{"compound": "amorphous SiO₂ film surface with an areal OH density of 4.1/nm²", "system": "reaction O-H* + LaCp3 → O-La(C5H5)2* + CpH (LaCp3 = tris(cyclopentadienyl)lanthanum) at a full inhibitor layer of (dimethylamino)trimethylsilane (bound by SiMe3(NMe2) + H* → SiC3H9* + C2H7N; 2.8 per nm²), 10 Pa gas pressure, 1.45 nm² cell", "method": "transition-state theory on HSE06-D3(BJ)//r²SCAN+rVV10", "remark": "not checked against measurements; a spectator ligand has slipped on or left its metal; one patch of a glass that a learned potential made; the slab has a lower form; with estimated vibrations", "common logarithm of the net per-site reaction rate in s⁻¹ at 150 °C, competition from other reactions ignored": -27.5, "common logarithm of the net per-site reaction rate in s⁻¹ at 250 °C, competition from other reactions ignored": -22.6, "common logarithm of the net per-site reaction rate in s⁻¹ at 350 °C, competition from other reactions ignored": -19.2}
{"compound": "TiN (100), bare", "system": "reaction MoCl5 → MoCl4* + Cl* at a full inhibitor layer of octylphosphonic acid (bound by OctPO3H2 → PC8H18O3* + ½ H2; 5.0 per nm²), less one molecule per cell,, 10 Pa gas pressure, 1.78 nm² cell", "method": "transition-state theory on rev-vdW-DF2//r²SCAN+rVV10", "remark": "not checked against measurements; a product has no bond to the surface, and might desorb; an unconfirmed saddle; each molecule is taken to wait as the bound ion; the adsorbed precursor is ionized, so this holds only at about one per cell; the product can fall back, so it assumes a further step that takes 1 s; with estimated vibrations", "common logarithm of the net per-site reaction rate in s⁻¹ at 250 °C, competition from other reactions ignored": -2.4, "common logarithm of the net per-site reaction rate in s⁻¹ at 400 °C, competition from other reactions ignored": -5.2, "common logarithm of the net per-site reaction rate in s⁻¹ at 550 °C, competition from other reactions ignored": -6.9}
{"compound": "W(110)-(2×1)-O (0.5 ML, threefold hollow sites)", "system": "reaction MoO2Cl2 → MoO2Cl* + Cl* at a full inhibitor layer of (dimethylamino)trimethylsilane (bound by SiMe3(NMe2) → SiC3H9* + C2H6N*; 1.2 per nm²), less one molecule per cell,, 10 Pa gas pressure, 1.70 nm² cell", "method": "transition-state theory on optB88-vdW//r²SCAN+rVV10", "remark": "not checked against measurements; from a constrained structure, not a true saddle; the product can fall back, so it assumes a further step that takes 1 s; with estimated vibrations", "common logarithm of the net per-site reaction rate in s⁻¹ at 250 °C, competition from other reactions ignored": 2.9, "common logarithm of the net per-site reaction rate in s⁻¹ at 400 °C, competition from other reactions ignored": 2.0, "common logarithm of the net per-site reaction rate in s⁻¹ at 550 °C, competition from other reactions ignored": -0.6}
{"compound": "bare WC(0001), ending in W", "system": "reaction Ru(EtCp)2 → C14H17Ru* + H* (by C-H scission; Ru(EtCp)2 = bis(ethylcyclopentadienyl)ruthenium) at a full inhibitor layer of (dimethylamino)trimethylsilane (bound by SiMe3(NMe2) → SiC4H12N* + CH3*; 1.1 per nm²), 0.88 nm² cell, gas at 10 Pa", "method": "transition-state theory on r²SCAN+rVV10", "remark": "not checked against measurements; an unconfirmed saddle; assumes that the H is carried off; crowded by its periodic images; with estimated vibrations", "common logarithm of the net per-site reaction rate in s⁻¹ at 150 °C, competition from other reactions ignored": 3.7, "common logarithm of the net per-site reaction rate in s⁻¹ at 250 °C, competition from other reactions ignored": 2.9, "common logarithm of the net per-site reaction rate in s⁻¹ at 350 °C, competition from other reactions ignored": 2.3}
{"compound": "Si(110):H with one Si–H bond per top-layer atom", "system": "reaction Si3H8 → SiH2(SiH3)* + SiH3* (opening one of the surface's Si-Si bonds), 10 Pa gas pressure, 1.25 nm² cell", "method": "transition-state theory on HSE06-D3(BJ)//r²SCAN+rVV10", "remark": "r2SCAN+rVV10 missed its lab check on sticking probabilities; with estimated vibrations", "common logarithm of the net per-site reaction rate in s⁻¹ at 150 °C, competition from other reactions ignored": -31.7, "common logarithm of the net per-site reaction rate in s⁻¹ at 250 °C, competition from other reactions ignored": -25.8, "common logarithm of the net per-site reaction rate in s⁻¹ at 350 °C, competition from other reactions ignored": -21.7, "common logarithm of the net per-site reaction rate in s⁻¹ at 450 °C, competition from other reactions ignored": -18.7}
{"compound": "bare (111) face of copper", "system": "reaction [C6H5N]H* + HfCp(OMe)3 → [C6H5N]Hf(C5H5)(OMe)2* + MeOH (HfCp(OMe)3 = (cyclopentadienyl)trimethoxohafnium) at a full inhibitor layer of aniline (bound by aniline → C6H6N* + ½ H2; 5.4 per nm²), less one molecule per cell,, 10 Pa gas pressure, 1.48 nm² cell", "method": "transition-state theory on rev-vdW-DF2//r²SCAN+rVV10", "remark": "not checked against measurements; with estimated vibrations", "common logarithm of the net per-site reaction rate in s⁻¹ at 150 °C, competition from other reactions ignored": -32.1, "common logarithm of the net per-site reaction rate in s⁻¹ at 250 °C, competition from other reactions ignored": -26.5, "common logarithm of the net per-site reaction rate in s⁻¹ at 350 °C, competition from other reactions ignored": -22.8}
{"compound": "amorphous Al₂O₃ with 7.2 OH per nm² after the reaction O-H* + CoCp(CO)2 → O-Co(CO)₂* + CpH", "system": "reaction Co(CO)2* + H2 → CoH(CO)2* + H* (with that H on an atom that held the fragment), 10 Pa gas pressure, 1.11 nm² cell", "method": "transition-state theory on HSE06-D3(BJ)//r²SCAN+rVV10", "remark": "not checked against measurements; one patch of a glass that a learned potential made; the product can fall back, so it assumes a further step that takes 1 s; the slab has a lower form; with estimated vibrations", "common logarithm of the net per-site reaction rate in s⁻¹ at 150 °C, competition from other reactions ignored": -16.1, "common logarithm of the net per-site reaction rate in s⁻¹ at 250 °C, competition from other reactions ignored": -15.3, "common logarithm of the net per-site reaction rate in s⁻¹ at 350 °C, competition from other reactions ignored": -14.7, "common logarithm of the net per-site reaction rate in s⁻¹ at 450 °C, competition from other reactions ignored": -14.3}
{"compound": "bare Pt(111)", "system": "reaction [C4H9O3P]H* + HfCl4 → [C4H9O3P]HfCl3* + HCl at a full inhibitor layer of butylphosphonic acid (bound by BuPO3H2 → PC4H10O3* + ½ H2; 4.8 per nm²), 1.67 nm² cell, gas at 10 Pa", "method": "transition-state theory on r²SCAN+rVV10", "remark": "not checked against measurements; from a constrained structure, not a true saddle; with estimated vibrations", "common logarithm of the net per-site reaction rate in s⁻¹ at 150 °C, competition from other reactions ignored": 2.1, "common logarithm of the net per-site reaction rate in s⁻¹ at 250 °C, competition from other reactions ignored": 1.7, "common logarithm of the net per-site reaction rate in s⁻¹ at 350 °C, competition from other reactions ignored": 1.4}
{"compound": "bare (0001) face of ruthenium", "system": "reaction TiBr4 → TiBr3* + Br* at a full inhibitor layer of aniline (bound by aniline → C6H6N* + ½ H2; 1.9 per nm²), 10 Pa gas pressure, 1.57 nm² cell", "method": "transition-state theory on r²SCAN+rVV10", "remark": "not checked against measurements; from a constrained structure, not a true saddle; with estimated vibrations", "common logarithm of the net per-site reaction rate in s⁻¹ at 250 °C, competition from other reactions ignored": 4.1, "common logarithm of the net per-site reaction rate in s⁻¹ at 400 °C, competition from other reactions ignored": 4.0, "common logarithm of the net per-site reaction rate in s⁻¹ at 550 °C, competition from other reactions ignored": 4.0}
{"compound": "amorphous InGaZnO₄ film surface with an areal OH density of 6.9/nm²", "system": "reaction O-H* + RuO4 → O-RuO3(OH)*, 10 Pa gas pressure, 1.16 nm² cell", "method": "transition-state theory on r²SCAN+rVV10", "remark": "this method missed its lab check on sticking probabilities; one patch of a glass that a learned potential made; the product can fall back, so it assumes a further step that takes 1 s; the slab has a lower form; with estimated vibrations", "common logarithm of the net per-site reaction rate in s⁻¹ at 150 °C, competition from other reactions ignored": -11.8, "common logarithm of the net per-site reaction rate in s⁻¹ at 250 °C, competition from other reactions ignored": -12.0, "common logarithm of the net per-site reaction rate in s⁻¹ at 350 °C, competition from other reactions ignored": -12.1, "common logarithm of the net per-site reaction rate in s⁻¹ at 450 °C, competition from other reactions ignored": -12.2}
{"compound": "amorphous HfO₂ film surface with an areal OH density of 6.7/nm²", "system": "reaction O-H* + ZnEt2 → O-ZnEt* + C2H6 (ZnEt2 = diethylzinc), 10 Pa gas pressure, 1.19 nm² cell", "method": "transition-state theory on optB88-vdW//r²SCAN+rVV10", "remark": "r2SCAN+rVV10 missed its lab check on sticking probabilities; one patch of a glass that a learned potential made", "common logarithm of the net per-site reaction rate in s⁻¹ at 150 °C, competition from other reactions ignored": 2.9, "common logarithm of the net per-site reaction rate in s⁻¹ at 250 °C, competition from other reactions ignored": 2.1, "common logarithm of the net per-site reaction rate in s⁻¹ at 350 °C, competition from other reactions ignored": 1.6, "common logarithm of the net per-site reaction rate in s⁻¹ at 450 °C, competition from other reactions ignored": 1.3}
{"compound": "a-Si₃N₄ with 4.3 NH₂/nm² and 4.3 NH/nm²", "system": "reaction [C7H5O2]* + Hf(NMe2)4 → NMe2* + [C7H5O2]Hf(NMe2)3 (Hf(NMe2)4 = tetrakis(dimethylamido)hafnium) at a full inhibitor layer of benzoic acid (bound by PhCOOH + NH2* → C7H5O2* + NH3; 4.3 per nm²), 10 Pa gas pressure, 1.16 nm² cell", "method": "transition-state theory on HSE06-D3(BJ)//r²SCAN+rVV10", "remark": "not checked against measurements; from a constrained structure, not a true saddle; its edge-sharing tetrahedra may be unusually reactive; one patch of a glass that a learned potential made; the final products' energy is unknown; the slab has a lower form; with estimated vibrations", "common logarithm of the net per-site reaction rate in s⁻¹ at 150 °C, competition from other reactions ignored": -117.9, "common logarithm of the net per-site reaction rate in s⁻¹ at 250 °C, competition from other reactions ignored": -96.6, "common logarithm of the net per-site reaction rate in s⁻¹ at 350 °C, competition from other reactions ignored": -82.2}
{"compound": "H/Si₀.₅Ge₀.₅(100)-(2×1) (two H per dimer, one on each atom)", "system": "reaction Si-H* + HfCp(NMe2)3 → Si-Hf(C5H5)(NMe2)2* + HNMe2 (HfCp(NMe2)3 = (cyclopentadienyl)tris(dimethylamido)hafnium), 10 Pa gas pressure, 1.22 nm² cell", "method": "transition-state theory on HSE06-D3(BJ)//r²SCAN+rVV10", "remark": "r2SCAN+rVV10 missed its lab check on sticking probabilities; one random arrangement of the alloy; with estimated vibrations", "common logarithm of the net per-site reaction rate in s⁻¹ at 150 °C, competition from other reactions ignored": 0.1, "common logarithm of the net per-site reaction rate in s⁻¹ at 250 °C, competition from other reactions ignored": -0.4, "common logarithm of the net per-site reaction rate in s⁻¹ at 350 °C, competition from other reactions ignored": -0.7, "common logarithm of the net per-site reaction rate in s⁻¹ at 450 °C, competition from other reactions ignored": -0.9}
{"compound": "Mo(110), with half a layer of O in threefold hollows (2×1)", "system": "reaction Ru(tmm)(CO)3 → Ru(CO)3* + tmm* (Ru(tmm)(CO)3 = tricarbonyl(trimethylenemethane)ruthenium), 1.12 nm² cell, gas at 10 Pa", "method": "transition-state theory on optB88-vdW//r²SCAN+rVV10", "remark": "r2SCAN+rVV10 missed its lab check on sticking probabilities; a lower, reacted state exists; crowded by its periodic images; the product can fall back, so it assumes a further step that takes 1 s; with estimated vibrations", "common logarithm of the net per-site reaction rate in s⁻¹ at 150 °C, competition from other reactions ignored": -5.9, "common logarithm of the net per-site reaction rate in s⁻¹ at 250 °C, competition from other reactions ignored": -7.7, "common logarithm of the net per-site reaction rate in s⁻¹ at 350 °C, competition from other reactions ignored": -8.9, "common logarithm of the net per-site reaction rate in s⁻¹ at 450 °C, competition from other reactions ignored": -9.8}
{"compound": "amorphous MoO₃ with 4.1 × 10¹⁴ OH/cm² (model of Mo native oxide)", "system": "reaction O-H* + Hf(NMe2)4 → O-Hf(NMe2)3* + HNMe2 (Hf(NMe2)4 = tetrakis(dimethylamido)hafnium) at a full inhibitor layer of bis(dimethylamino)dimethylsilane (bound by SiMe2(NMe2)2 + H* → SiC4H12N* + C2H7N; 2.0 per nm²), 10 Pa gas pressure, 1.46 nm² cell", "method": "transition-state theory on r²SCAN+rVV10", "remark": "not checked against measurements; from a constrained structure, not a true saddle; one patch of a glass that a learned potential made; the true top may be higher; with estimated vibrations", "common logarithm of the net per-site reaction rate in s⁻¹ at 150 °C, competition from other reactions ignored": 4.1, "common logarithm of the net per-site reaction rate in s⁻¹ at 250 °C, competition from other reactions ignored": 4.1, "common logarithm of the net per-site reaction rate in s⁻¹ at 350 °C, competition from other reactions ignored": 4.0}
{"compound": "bare CoSi2(111), ending in a Si-Co-Si trilayer", "system": "reaction MoO2Cl2 → MoO2Cl* + Cl* at a full inhibitor layer of (dimethylamino)trimethylsilane (bound by SiMe3(NMe2) → SiC5H14N* + H*; 2.7 per nm²), 1.10 nm² cell, gas at 10 Pa", "method": "transition-state theory on optB88-vdW//r²SCAN+rVV10", "remark": "not checked against measurements; from a constrained structure, not a true saddle; the inhibitors move aside, over an unknown barrier; the product can fall back, so it assumes a further step that takes 1 s; the top may be a constrained point on the way into the layer; with estimated vibrations", "common logarithm of the net per-site reaction rate in s⁻¹ at 250 °C, competition from other reactions ignored": -3.1, "common logarithm of the net per-site reaction rate in s⁻¹ at 400 °C, competition from other reactions ignored": -5.1, "common logarithm of the net per-site reaction rate in s⁻¹ at 550 °C, competition from other reactions ignored": -6.8}
{"compound": "w-CoO(0001) with a bridging OH density of 5.7 × 10¹⁴ cm⁻² (Co native oxide model)", "system": "reaction O-H* + Ru(EtCp)2 → O-Ru(EtCp)* + EtCpH (Ru(EtCp)2 = bis(ethylcyclopentadienyl)ruthenium) at a full inhibitor layer of (dimethylamino)trimethylsilane (bound by SiMe3(NMe2) + H* → SiC3H9* + C2H7N; 2.8 per nm²), less one molecule per cell,, 10 Pa gas pressure, 1.40 nm² cell", "method": "transition-state theory on r²SCAN+rVV10", "remark": "not checked against measurements; with estimated vibrations", "common logarithm of the net per-site reaction rate in s⁻¹ at 150 °C, competition from other reactions ignored": -20.5, "common logarithm of the net per-site reaction rate in s⁻¹ at 250 °C, competition from other reactions ignored": -16.8, "common logarithm of the net per-site reaction rate in s⁻¹ at 350 °C, competition from other reactions ignored": -14.2}
{"compound": "bare (0001) face of cobalt", "system": "reaction C2H3O2* → C2H3O* + O* at a full inhibitor layer of acetic acid (bound by AcOH → C2H3O2* + ½ H2; 6.8 per nm²), surface cell area 1.47 nm²", "method": "transition-state theory on rev-vdW-DF2//r²SCAN+rVV10", "remark": "r2SCAN+rVV10 missed its lab check on layers' densities and losses; faster ways of decomposing weren't searched; other bonds change too; the product can fall back, so it assumes a further step that takes 1 s; the products may lie far above their lowest places; with estimated vibrations", "common logarithm of the net per-site reaction rate in s⁻¹ at 150 °C, competition from other reactions ignored": -10.8, "common logarithm of the net per-site reaction rate in s⁻¹ at 250 °C, competition from other reactions ignored": -8.8, "common logarithm of the net per-site reaction rate in s⁻¹ at 350 °C, competition from other reactions ignored": -7.4, "common logarithm of the net per-site reaction rate in s⁻¹ at 450 °C, competition from other reactions ignored": -6.4}
{"compound": "(0001) face of 4H-SiC with a single OH on every outermost silicon", "system": "reaction O-H* + RuCp2 → O-Ru(C5H5)* + CpH (RuCp2 = bis(cyclopentadienyl)ruthenium), 10 Pa gas pressure, 0.98 nm² cell", "method": "transition-state theory on rev-vdW-DF2//r²SCAN+rVV10", "remark": "this method missed its lab check on sticking probabilities; a lower path may exist; on the hexagonally stacked one of this polytype's two terraces", "common logarithm of the net per-site reaction rate in s⁻¹ at 150 °C, competition from other reactions ignored": -29.9, "common logarithm of the net per-site reaction rate in s⁻¹ at 250 °C, competition from other reactions ignored": -24.2, "common logarithm of the net per-site reaction rate in s⁻¹ at 350 °C, competition from other reactions ignored": -20.3, "common logarithm of the net per-site reaction rate in s⁻¹ at 450 °C, competition from other reactions ignored": -17.4}
{"compound": "bare C54-TiSi2(001)", "system": "reaction C5H13O2Si* + H2O → C5H14O3Si + H* at a full inhibitor layer of trimethoxy(propyl)silane (bound by Si(nPr)(OMe)3 → SiC5H13O2* + CH3O*; 1.3 per nm²), 1.57 nm² cell, gas at 10 Pa", "method": "transition-state theory on r²SCAN+rVV10", "remark": "this method missed its lab check on layers' densities and losses; a higher saddle may lie on the way; other bonds change too; the slab has a lower form; with estimated vibrations", "common logarithm of the net per-site reaction rate in s⁻¹ at 150 °C, competition from other reactions ignored": 0.8, "common logarithm of the net per-site reaction rate in s⁻¹ at 250 °C, competition from other reactions ignored": 1.6, "common logarithm of the net per-site reaction rate in s⁻¹ at 350 °C, competition from other reactions ignored": 1.7, "common logarithm of the net per-site reaction rate in s⁻¹ at 450 °C, competition from other reactions ignored": 1.7}